First-principles data

With r2SCAN+U+rVV10, we obtain for KSnVCl6 [P312] a magnitude of the Cl quadrupole coupling constant of 16.0 MHz and a position of the highest-frequency peak in the chlorine NQR spectrum of 8.67 MHz.